DFT results

Gd3O (P6_322) by optPBE-vdW -> computed bandgap energy 0.00 eV